DFT results

Compound & System & Functional & Remark & Result \\
\hline
gas-phase dissociation MoO2(NH2)(iPr-amd)⁺ → MoO2(iPr-amd)⁺ + NH2 & iPr-amd: N,N'-diisopropylacetamidinato & ωB97M-V//ωB97X-D3(BJ) & not checked against measurements & ΔE of dissociation at 0 K 2.19 eV \\
the aqueous cleavage of the Si-N bond of SiCl(OH)2-NHSiH3 (a cluster model of nitride with leftover Cl) by water (helped by NH3) & 3 further explicit waters, etchant at 1 mol/L, associative path & LC-ωPBE-D3(BJ)/SMD//B3LYP-D4 & this method missed its lab check; the change with temperature is unreliable; ωB97M-V's Si-N barriers are far below those from measured etch rates & decadic logarithm of the Eyring–Polanyi rate per bond in s⁻¹ at 80 °C with etchant at 1 mol dm⁻³ 2.0 \\